Within DFT-r2SCAN, trigonal BaZnOSe in P3m1 is found to have a vib. free energy (50 K) of 33 meV/atom, a vib. free energy (100 K) of 28 meV/atom, a vib. free energy (200 K) of 6 meV/atom, a vib. free energy (298 K) of -26 meV/atom, a vib. free energy (600 K) of -166 meV/atom and a vib. free energy (1000 K) of -411 meV/atom.

Within DFT-r2SCAN, tetragonal BiAl2S4 in P4/nnc is found to have a vib. free energy (50 K) of 45 meV/atom, a vib. free energy (100 K) of 42 meV/atom, a vib. free energy (200 K) of 26 meV/atom, a vib. free energy (298 K) of 2 meV/atom, a vib. free energy (600 K) of -114 meV/atom and a vib. free energy (1000 K) of -326 meV/atom.

monoclinic ZnSeO3 in P2_1/c was studied in DFT-r2SCAN, where its vib. free energy (50 K) equals 64 meV/atom, its vib. free energy (100 K) equals 62 meV/atom, its vib. free energy (200 K) equals 50 meV/atom, its vib. free energy (298 K) equals 30 meV/atom, its vib. free energy (600 K) equals -67 meV/atom and its vib. free energy (1000 K) equals -250 meV/atom.

Co(CH4N2S)2(SCN)2 in P-1 was studied in r²SCAN+rVV10, where its vib. free energy (50 K) equals 176 meV/atom, its vib. free energy (100 K) equals 174 meV/atom, its vib. free energy (200 K) equals 165 meV/atom, its vib. free energy (298 K) equals 152 meV/atom, its vib. free energy (600 K) equals 85 meV/atom and its vib. free energy (1000 K) equals -47 meV/atom.

orthorhombic ordered CdSe0.75S0.25 in Pmn2_1 was studied in r²SCAN+rVV10, where its vib. free energy (50 K) equals 24 meV/atom, its vib. free energy (100 K) equals 17 meV/atom, its vib. free energy (200 K) equals -10 meV/atom, its vib. free energy (298 K) equals -47 meV/atom, its vib. free energy (600 K) equals -207 meV/atom and its vib. free energy (1000 K) equals -478 meV/atom.

tetragonal Ti3B2 in P4/mbm was studied in DFT-r2SCAN, where its vib. free energy (50 K) equals 64 meV/atom, its vib. free energy (100 K) equals 64 meV/atom, its vib. free energy (200 K) equals 57 meV/atom, its vib. free energy (298 K) equals 42 meV/atom, its vib. free energy (600 K) equals -39 meV/atom and its vib. free energy (1000 K) equals -202 meV/atom.

Within r²SCAN+U, orthorhombic CaFe3O5 in Cmcm is found to have a vib. free energy (50 K) of 61 meV/atom, a vib. free energy (100 K) of 60 meV/atom, a vib. free energy (200 K) of 51 meV/atom, a vib. free energy (298 K) of 36 meV/atom, a vib. free energy (600 K) of -51 meV/atom and a vib. free energy (1000 K) of -222 meV/atom.

Within r²SCAN+U, rhombohedral ordered In0.5Al0.5CrO3 in R3 is found to have a vib. free energy (50 K) of 77 meV/atom, a vib. free energy (100 K) of 76 meV/atom, a vib. free energy (200 K) of 71 meV/atom, a vib. free energy (298 K) of 59 meV/atom, a vib. free energy (600 K) of -10 meV/atom and a vib. free energy (1000 K) of -157 meV/atom.